{"compound": "Sr2BiSbO6", "space_group": "R-3", "method": "r2SCAN, averaged at 300 K", "avg. mh* [m0]": 1.18}